Simulation summary

Compound; Symmetry; System; Theory; Remark; Result
the gas-phase ion-pair formation e⁻ + Bi(NMe2)3 → Bi(NMe2)2⁻ + NMe2⁺ (rearranged) + e⁻; -; -; r2SCAN-D4//ωB97X-D3(BJ); not checked against measurements; thermochemical threshold at 0 K 6.52 eV
HfO2(-111) (monoclinic, fluorinated surface, 18.3 F/nm²); -; "top Hf atom (originally bonded to 6 F; already out on the surface, 6.3 Å from its lattice site) carrying 3 NMe2 (the surface has 3 F fewer), 1.31 nm² cell of a rebuilt version of the surface"; r2SCAN+rVV10; "the surface has many rebuilt forms, and lower ones may exist; the surface is metastable, as it has a lower form"; "atomic charge of Hf from Bader analysis 2.51 e; combined Bader charge of the ligands -1.63 e; distance the Hf atom is displaced outwards 0.10 angstrom; minimum bond length of the Hf atom to the surface 2.27 angstrom; number of unbroken bonds between the Hf atom and the surface 3"
VN; P-6m2; Ti_i diffusion; r²SCAN; -; "Bader charge on Ti in the most stable configuration 1.66 e; magnetic moment of Ti in the lowest-energy state 0 μ_B; defect-induced volume change upon relaxation, lowest-energy state 21.4 Å3; nearest titanium-nitrogen separation in the lowest-energy state 2.05 angstrom; nearest titanium-vanadium separation in the lowest-energy state 2.63 angstrom"
monoclinic HfO2; P21/c; Ta–Zr defect pair (Ta_Hf–Zr_Hf), charge 0, spin 1/2, about C1 symmetry, nucleus: Hf with 7 O at 2.05 to 2.25 Å, 4.04 Å from the atom with the most spin; r2SCAN on HSE06 geometries; "hardly checked against measurements for such a metal; the isotropic part lacks core polarization"; "¹⁷⁷Hf Fermi contact hyperfine interaction 6.49 MHz; ¹⁷⁷Hf dipolar HFC A_dip (A∥ = A_iso + 2A_dip) 0.56 MHz"
amorphous oxide of In and Ga in the atomic ratio 1:2; -; "Ga atom (with a share of the trapped electrons; neighbours O at 1.87, 1.88 and 1.90 Å; nearest metal In at 2.51 Å; 2.92 Å from the defect) at an O vacancy holding one H (charge -1; as H on metal; the missing O was bonded to 3 Ga; nearest metals Ga at 1.6 Å, Ga at 2.1 Å, Ga at 2.9 Å, In at 3.1 Å and In at 3.4 Å)"; HSE06 on r2SCAN geometries; "such values missed their lab check; a learned potential made the glass; metals trap two of the electrons, and in HSE06 such forms are almost never as stable as charge +1; includes a lasting rearrangement of the glass; the sign means little, as η is near 1"; "⁷¹Ga NMR quadrupolar coupling parameter C_Q 14.9 MHz; EFG asymmetry parameter η 0.98"
a-C:H with a hydrogen content of 36 at.% (simulation cell C96H54); -; reaction C-C + HBr → C-Br + H-C of one molecule with one C-C bond, site-averaged over 2 representative bonds; PBE0-D3(BJ) on r2SCAN+rVV10 geometries; "the same calculation in r2SCAN+rVV10 missed its lab check on reaction energies; the glass is a bond-switching model; many such bonds gave no path; at some sites the product is barely a minimum"; energy of the product minus that of the free molecule plus the empty glass 1.98 eV
clean (110) surface of molybdenum; -; "band of the torsion of CH3 bonded to two Mo and Pt (mixed with the symmetric Mo-C stretch of CH3 bonded to two Mo and Pt; one mode per cell) at the reacting site after the step Pt(MeCp)Me3 → Pt(MeCp)Me2* + Me*, 1.1 nm² supercell"; rev-vdW-DF2; "not checked against measurements; other bonds also changed, which the equation doesn't show; the product may have lower forms"; infrared intensity per cell for polarization perpendicular to the surface 0.1 km/mol
polar orthorhombic HfO2 (space group Pca2_1) with 3.12% of the cations replaced by Al and 3.12% by P; -; at zero stress, single quasirandom Hf30AlPO64 supercell without domain walls, tensor axes: 1 long axis, 3 along P (P = 0 in fluorite); r2SCAN+rVV10; "not checked against measurements; a more distorted form of the stress-free polar phase is lower"; "piezoelectric coefficient e33 -1.44 C/m²; piezoelectric coefficient e31 -2.15 C/m²; piezoelectric coefficient e32 -1.66 C/m²; piezoelectric coefficient e15 -0.30 C/m²; piezoelectric coefficient e24 0.73 C/m²"
amorphous SiO2 with 4.1 F per nm²; -; "surface O atom (bonded to Si, and to Mo of the adsorbate; 0.4 Å below the adsorbate-free surface's top heavy atom) beside reacted Mo(NMe2)4 (inserted into a surface Si-O bond), coverage 0.69 per nm²"; r2SCAN ΔSCF on r2SCAN+rVV10 geometries; "its lab check passed, but had no case like this; one small patch, and a learned potential made the glass; the surface is metastable, as it has a lower form; other products may be lower"; "EB(O 1s) (adsorbate-free surface E_vac = 0, calibrated to one experimental line) 535.75 eV; ΔEB(O 1s) relative to the substrate line -3.05 eV; initial-state contribution to the O 1s core-level shift relative to the substrate peak -2.33 eV; final-state contribution to the O 1s core-level shift relative to the substrate peak -0.72 eV"
normal Ga–O bond near the Al2O3/GaN interface on the (0001) face; -; 0.1 Å into the amorphous Al2O3 from interface 1, the Ga face, (0001), of GaN against Al2O3, total charge 0, reaction: among the atoms of Ga-O + HF, a step that breaks Ga-O, Al-F, O-H and Al-F and forms Ga-F, O-H, O-Al and O-Al; HSE06 + transition-state theory with a kT/h prefactor; "one path at one site in one model; a more direct path may be much lower; not checked against measurements"; "log10 kf (kf in s⁻¹, ZPE-corrected) at 125 °C -11.8; log10 kf (kf in s⁻¹, ZPE-corrected) at 400 °C -1.5; log10 of the ZPE-corrected reverse rate constant in s⁻¹ at 125 °C 4.0; log10 of the ZPE-corrected reverse rate constant in s⁻¹ at 400 °C 7.9"
Si(100)-(2×1), with one NH2 and one H on each dimer, and every NH2 on the same side of the row; -; reaction N-H* + Sn(NMe2)4 → N-Sn(NMe2)3* + HNMe2 (first ligand exchange), 1.18 nm² cell; transition-state theory on r2SCAN+rVV10; this method missed its lab check on barriers; "log10(k/s⁻¹) from the adsorbed state at 100 °C 7.0; log10(k/s⁻¹) from the adsorbed state at 200 °C 8.2; log10(k/s⁻¹) from the adsorbed state at 300 °C 8.9; log10(k/s⁻¹) from the adsorbed state at 400 °C 9.5"
In-Ga-Zn oxide (amorphous, 5:1:6 metal atomic ratio); -; "O atom (bonded to 1 In and 2 Zn; 2.66 Å from the defect) at interstitial H (charge -1; as H on metal; nearest metals Zn at 1.7 Å, In at 1.9 Å, Zn at 2.2 Å, Zn at 3.3 Å and In at 3.5 Å)"; LAK on r2SCAN geometries; "such values missed their lab check; a learned potential made the glass; usually not the lowest form at this charge"; nuclear quadrupole coupling constant C_Q of ¹⁷O 2.77 MHz
perovskite CaTiO3 with 1 Sc for Ti and 1 interstitial H in 8 formula units; -; lowest arrangement found, stress-free, space group P1; r2SCAN+rVV10; not checked against measurements; "effective coordination number (ECoN) of Ti 5.7; greatest distance of any Ti atom from its ideal site 0.16 angstrom; average length of the bonds to scandium 2.078 angstrom; minimum bond length around Sc 2.062 angstrom; effective coordination number (ECoN) of Sc 6; greatest distance of any Sc atom from its ideal site 0.04 angstrom"
beta-Ga2O3; C2/m; Ti–vacancy defect pair (Ti_Ga–V_Ga), charge +1, spin 1/2, on the Ga site with 4 O at a mean 1.84 Å and the Ga site with 4 O at a mean 1.84 Å, about C2 symmetry, nucleus: O with 4 Ga at 1.88 to 2.10 Å, 2.79 Å from the atom with the most spin, mean of 2 alike; DD-PBE0 on HSE06 geometries; "the ground state is unsure; may be spin-contaminated"; "¹⁷O A_iso -3.25 MHz; uniaxial hyperfine constant b of the oxygen-17 nucleus (A∥ = a + 2b) -3.94 MHz; ¹⁷O CQ -2.30 MHz; integrated spin magnetization in the atom's Voronoi volume 0.020 electrons"
zincblende SiGe; -; Au-for-Si substitution (Au_Si), chemically ordered alloy, total spin moment of 0 μ_B in the -1 charge state and 1 μ_B in the -2 charge state; DD-r2SCAN; "the spin is unsure; the same atoms are lower as another defect; such values missed their lab check"; spectral width of the emission at T = 0 K (h⁺ capture, initial q = -2) 0.09 eV
wurtzite CdS; -; Ir-for-Cd substitution (Ir_Cd); G0W0 from r2SCAN + r2SCAN+rVV10 relaxation energies; "spin-orbit coupling matters here, and is left out; less sure for a partly filled d or f shell; a charge may not be stable; an unsure finite-size correction; not converged with the cell's size; not checked against measurements"; E(+2/+3) - E_VBM 0.13 eV
P21/c monoclinic phase of HfO2 with Ba dopants on 3.12% of cation sites and Ta co-dopants on 6.25%; -; cell and ions relaxed to zero stress, single Hf29Ta2BaO64 SQS cell; r2SCAN+rVV10; -; "O effective coordination number 3.3; average bond distance of O to its bonded neighbors 2.123 angstrom"
hexagonal GeO2; -; Mn-for-Ge substitution (Mn_Ge); DD-RSH-CAM; "less sure for a partly filled d or f shell; the host's gap may be too wide; this method missed its lab check"; "E(0/+1) - E_VBM 2.30 eV; E_CBM - E(0/+1) 6.08 eV; E(-1/0) - E_VBM 4.02 eV; E_CBM - E(-1/0) 4.36 eV; E(-2/-1) - E_VBM 6.67 eV; E_CBM - E(-2/-1) 1.71 eV"
the reaction Si3H8* → SiH3SiH2* + SiH3* on Si-terminated NbSi2(10-12) precovered with 6.5 Br per nm²; -; 1.53 nm² cell; optB88-vdW//rev-vdW-DF2; "the same calculation in rev-vdW-DF2 missed its lab check on clean surfaces' barriers; the surface itself rearranges; the layer rearranges into a higher form than its reference, and a lower one may exist; only an estimate, as no saddle converged; it binds differently on the clean surface; the clean surface's value is doubtful"; coverage-induced shift of the transition-state energy from its clean-surface value, both relative to the gas phase 3.07 eV
interstitial H near the interface of amorphous Y2O3 on amorphous SiO2; -; 3.9 Å into the amorphous SiO2 from interface 1, bonded to 1 O at charge +1, bonded to 1 Si at charge -1; HSE06; "one site in one model; a metastable level; this method missed its lab check; includes rebonding"; configuration coordinate displacement ΔQ for the +1/0 transition 4.9 amu^½ Å
In-Ga-Zn oxide (amorphous, 1:4:1 metal atomic ratio); -; O atom (neighbours Ga at 1.84 Å (which has 4 O), Ga at 1.88 Å (5 O), Ga at 1.93 Å (5 O)), defect-free quenched configuration #8; HSE06 ΔSCF on r2SCAN geometries; "not checked against measurements; a learned potential made the glass"; O 1s core-level binding energy shift relative to the O average in the defect-free film 0.16 eV
HfSiO4; I41/amd; P–Y defect pair (P_Si–Y_Hf), charge +1, spin 1/2, about Cs symmetry, nucleus: Hf with 8 O at 2.05 to 2.27 Å, 2.25 Å from the atom with the most spin; HSE06; the isotropic part lacks core polarization; "¹⁷⁷Hf Fermi contact hyperfine interaction -11.0 MHz; ¹⁷⁷Hf dipolar HFC A_dip (A∥ = A_iso + 2A_dip) -0.55 MHz"
(1-102)-oriented α-Al2O3 with a hydroxylated surface (4.1 terminal and 4.1 bridging OH sites/nm²); -; band of the symmetric C-H stretch of CH3 bonded to Si (3 modes per cell) at the reacting site after the step O-H* + SiMe3(NMe2) → O-SiMe3* + HNMe2, 1.2 nm² supercell; rev-vdW-DF2; "such values missed their lab check in r2SCAN+rVV10; the product may have lower forms"; intensity-weighted mean harmonic frequency 2910 cm^-1
decomposition of adsorbed Mo(NH2)(PF3)4 to adsorbed Mo(PF3)4 and NH2 over the Mo/N-terminated (001) surface of β-Mo2N; -; -; rev-vdW-DF2; this method puts whole depositions too far uphill; energy of reaction with all species adsorbed separately -0.11 eV
decomposition of SiH3Cl* to SiH2Cl* + H* over Co/Si-terminated CoSi(100) in the presence of preadsorbed atomic chlorine (8.5 atoms/nm²); -; 1.17 nm² surface supercell; optB88-vdW//rev-vdW-DF2; "the same calculation in rev-vdW-DF2 missed its lab check on clean surfaces' barriers; the surface itself rearranges; it binds differently on the clean surface"; coverage-induced shift of the transition-state energy from its clean-surface value, both relative to the gas phase 1.93 eV
cubic Y2O3; -; Ca-for-Y substitution (Ca_Y), defect charge 0, S = 1/2, Y position (6 × O, d_avg = 2.28 Å), ~C1 point symmetry; r2SCAN on HSE06 geometries; a lower, rearranged state exists; "combined contribution of all calcium atoms to the net spin magnetisation 0.00 electrons; combined contribution of all oxygen atoms to the net spin magnetisation 1.03 electrons; combined contribution of all yttrium atoms to the net spin magnetisation -0.03 electrons"
bimolecular oxidative-addition reaction between NiCl2(g) and N2H4(g) producing Ni(NH2)2Cl2(g); -; -; r2SCAN-D4//ωB97X-D3(BJ) (ωB97X-V for some structures); "the same calculation in ωB97M-V missed its lab check on transition metals' reaction enthalpies; spin-contaminated; a species has a lower, rearranged form; the path may end in a higher isomer of the product"; molar reaction enthalpy ΔrH at T = 298 K -57.2 kJ mol⁻¹
elementary step SiH2Cl2* → SiHCl2* + H* on the Si-precovered (7.6 per nm²) Si-terminated IrSi(011) surface, axes b < a < c; -; 1.57 nm² surface supercell; harmonic transition-state theory on rev-vdW-DF2; this method missed its lab check on clean surfaces' barriers; "log10 of the forward rate constant in s⁻¹ at 200 °C 10.5; log10 of the forward rate constant in s⁻¹ at 300 °C 10.7; log10 of the forward rate constant in s⁻¹ at 400 °C 10.8; log10 γ at 300 °C, γ = reaction probability per gas-surface collision -1.6"
In-Ga-Zn oxide (amorphous, 4:2:3 metal atomic ratio); -; "O atom (bonded to 1 In and 2 Ga; 3.73 Å from the defect) at an O vacancy with one H 2.2 Å away (charge -1; as H on metal; the missing O was bonded to 2 In and 2 Ga; the metals nearest to the vacant site are In at 1.5 Å, Zn at 1.7 Å, In at 2.3 Å, Ga at 2.8 Å and Ga at 3.7 Å)"; r²SCAN; "such values missed their lab check; a learned potential made the glass; metals trap two of the electrons, and in HSE06 such forms are almost never as stable as charge +1; the sign means little, as η is near 1"; "nuclear quadrupole coupling constant C_Q of ¹⁷O 3.19 MHz; EFG asymmetry parameter η 0.90"
wurtzite GaN; -; Ca–Cd defect pair (Ca_Ga–Cd_Ga), global-minimum configuration found for each charge state; DD-r2SCAN; "the spin is unsure; not checked against measurements"; "lowest principal elastic dipole moment at charge 0 (positive sign: defect expands the lattice) 19.7 eV; median of the three elastic dipole tensor eigenvalues for the defect with charge 0 (positive when the crystal tends to expand) 28.5 eV; P1 in the 0 charge state (elastic dipole principal values ordered P1 ≥ P2 ≥ P3, positive for dilatation of the crystal) 29.1 eV"
ZrSiO4; I41/amd; P-for-Si substitution (P_Si), charge 0, spin 1/2, about Cs symmetry, nucleus: Zr with 8 O at 2.19 to 2.33 Å, with the most spin; HSE06; "hardly checked against measurements for such a metal; this charge is never the stable one; much of the isotropic part may be the PAW potential's error; the isotropic part is numerically unsure by about 3 MHz; the orbital term is left out, and may be large; the isotropic part lacks core polarization"; "⁹¹Zr hyperfine interaction tensor eigenvalue closest to zero 134 MHz; zirconium-91 principal hyperfine coupling (intermediate in magnitude) 134 MHz; largest-magnitude principal value of the ⁹¹Zr hyperfine tensor 216 MHz"
Co(0001) with 4.8 Cl per nm² on its terrace; -; etch step *CoCl + *Cl → CoCl2(g) (the Co is an adatom, and takes Cl from the terrace), 0.84 nm² cell; r2SCAN+rVV10; "not checked against measurements; a lower path may exist; the saddle may be that of another motion"; "forward activation energy 0.26 eV; Ea,rev (from the adsorbed products) 0.23 eV"